Q: What does DFT (PBEsol) give for randomly placed Ta vacancies in TaN [P-6m2] (2.9 per 100 lattice sites, or 6% of the Ta sites)?
A: The typical d_NN(Ta–Ta) is 2.84 Å, the typical d_NN(Ta→N) is 2.15 Å and the typical d_NN(N–N) is 2.80 Å.

Q: What does DFT (PBEsol) give for anti-site disordering in hexagonal tantalum disilicide [P6_222] (long-range order parameter S = 0.90, with 1 fully ordered and 0 fully disordered)?
A: The typical d_NN(Ta–Ta) is 3.19 Å, the typical d_NN(Ta→Si) is 2.60 Å and the typical d_NN(Si–Si) is 2.55 Å.

Q: What does DFT (PBEsol) give for vacancies created by randomly removing Ta atoms in cubic tantalum carbide [Fm-3m] (concentration 6% on the tantalum sublattice, 2.9 per 100 sites overall)?
A: The typical d_NN(Ta–Ta) is 3.07 Å, the typical d_NN(Ta→C) is 2.17 Å and the typical d_NN(C–C) is 3.10 Å.